DFT results

bare anatase TiO2(101), surface Ti atom (bonded to 5 O, and to I of the adsorbate; 0.8 Å below the adsorbate-free surface's top heavy atom) beside reacted SiH2I2 (split into H2ISi (on O and Ti) and I (on Ti)), coverage 0.86 per nm² by r2SCAN+rVV10 (remark: other products may be lower) -> shortest Ti–O bond length 1.81 angstrom, longest Ti–O bond length 2.06 angstrom, r(Ti_surf–I_ads) 3.22 angstrom